Calculated properties

Calculations on Ba2Sr2Zn (space group I4/mmm) with PET-OMAD-S (machine-learned potential) yield an elastic stiffness constant C44 of 10.87 GPa and an isotropic Poisson ratio (VRH) of 0.210.

With DFT (r2SCAN), we obtain for Y2N (space group R-3m) an a of 3.510 angstrom, a lattice parameter c of 17.68 angstrom, a mass density of 5.064 g/cm3, an average nearest-neighbor distance of 2.426 angstrom and a shortest interatomic distance of 2.426 angstrom.

Calculations on a (11-20)-oriented trigonal Au4In3Sb3 surface (space group P3m1, No. 156) (9.1 Å thin film) with BEEF-vdW yield an electron work function of 4.5 eV.

Calculations on hexagonal Y3NiIn3Sn2 (space group P-62m, No. 189) with DFT (r2SCAN) yield a ΔEf of -0.7 eV per atom.

Calculations on hexagonal CdSnS2 (space group P6_3mc, No. 186) with hybrid DFT (HSE06) yield an atomic volume of 27 Å3/atom.

With DFT (LDA), we obtain for Mn_Sc in trigonal ScAl2Si2 (space group P-3m1, No. 164) (dopant: Mn, 16.7%) (remark: doubtful: the k-mesh, or the interpolation on it, may be too coarse) an electronic density of states near the Fermi level (within about 0.4 eV) of 0.375 states/eV per atom.

Calculations on Pt_Pd (next to 5 Mn and 9 Pd) in tetragonal Mn2Pd3 (space group I4/mmm, No. 139) (dopant: Pt, 6.67%) with hybrid DFT (HSE06) (remark: not the ground state) yield a net spin magnetization integrated over the cell of 48.04 μB and a max. atomic spin moment ms of 4.410 μB.

Calculations on V_Ni[0] (site 1 of 2) in G-phase Ti6Ni7Al16 (calculated in a cell of 29 atoms) with HSE12 yield an electronic density of states near the Fermi level (within about 0.4 eV) of 0.302 states/eV per atom.

With r²SCAN+rVV10, we obtain for a (001)-oriented tetragonal FeAlGe surface (space group P4/nmm, No. 129) (16.4 Å thin film) an electron work function of 4.1 eV.

With TASK, we obtain for a neutral Sn vacancy in V6AlSn (space group Pm-3) (32-atom cell) (remark: doubtful: the average over energy may be far from the value at the Fermi level itself, and can even change the other way) an electronic density of states near the Fermi level (within about 0.4 eV) of 1.352 states/eV per atom.

Calculations on a (100)-oriented monoclinic Ti4Ta4W3 surface (space group C2/m, No. 12) (14.4 Å thin film) with optPBE-vdW yield an electronic density of states near the Fermi level (within about 0.2 eV) of 1.338 states/eV per atom.

With DFT (r2SCAN), we obtain for a (101)-oriented tetragonal MgV2Rh3 surface (space group P4/mmm, No. 123) (10.9 Å thin film) an electronic density of states near the Fermi level (within about 0.2 eV) of 0.802 states/eV per atom.

With optB88-vdW, we obtain for Lu_Y in orthorhombic YPtSi (space group Pnma, No. 62) (site fraction 1/8) (remark: doubtful: it includes the strain energy of another functional's geometry) a substitution energy E_sub of 0.2 eV.

With DFT (r2SCAN), we obtain for Ge3SiC (space group Cm) a ΔEf of 0.4 eV per atom.

With r²SCAN+SOC, we obtain for a (100)-oriented tetragonal Cs2TlCl5 surface (space group I4mm, No. 107) (15.4 Å thin film) (remark: doubtful: it includes the strain energy of another functional's geometry) an E_surf of 0.1 J/m2.

With hybrid DFT (HSE06), we obtain for monoclinic SrTeSe (space group Cc, No. 9) a calculated energy gap of 1.1 eV.

With DFT (PBEsol), we obtain for a (101)-oriented tetragonal HfPd4Zn5 surface (space group P4/mmm, No. 123) (6.0 Å thin film) an E_surf of 1.8 J/m2.

Calculations on RhPt2CuNi4 (space group I4/mmm) with MACE-MPA-0 (machine-learned potential) yield a GH of 91.57 GPa, a Young's modulus (Voigt–Reuss–Hill average) of 240.4 GPa, an elastic stiffness constant C11 of 345.6 GPa, an elastic stiffness constant C12 of 124.3 GPa, an elastic stiffness constant C13 of 177.0 GPa and an elastic stiffness constant C33 of 278.5 GPa.

With hybrid DFT (HSE06), we obtain for CsPbSe3 (space group P-1) a calculated energy gap of 1.5 eV.

With DFT (r2SCAN), we obtain for tavorite LiFeSO4F (space group P-1, No. 2) an a of 5.155 angstrom, a b-axis length of 5.482 angstrom and a lattice parameter c of 7.211 angstrom.

Calculations on V_Ti[0] (13-fold site) in tetragonal Ti2Ru (space group P4/mmm, No. 123) (24-atom cell, Ti-rich growth conditions) with DFT (PBEsol) yield a formation energy E_f of 3.2 eV.

With MACE-MPA-0 (machine-learned potential), we obtain for orthorhombic BiYO3 (space group Pna2_1, No. 33) a Debye temperature from elastic wave velocities of 318.0 K.

With DFT (PBEsol), we obtain for RbCdInIBr5 (space group P1) (remark: doubtful) a direction-averaged hole mass mh (harmonic mean) of 2.095 m₀.

With DFT (PBEsol), we obtain for Sn_Pd (4-fold site) in trigonal palladium silicide (space group P31m, No. 157) (site fraction 1/18) a substitution energy E_sub of 3.1 eV.